formula & space group & system & theory & remark & result \\
\hline
CrNiN$_2$ & I$\bar{4}$2d & - & r²SCAN & doubtful & magnetic moment 0.0 μ_B/atom \\
CoNi$_2$Zn & R$\bar{3}$m & (11$\bar{2}$0) facet, 6.3 Å thick film & GGA-PBEsol & - & E$_{surf}$ 2.2 J/m2 \\